DFT results

1. Mn6Rh5Pd (Cmmm), (010) surface, 12.7 Å film: PBEsol surface energy per unit area 2.23 J m⁻²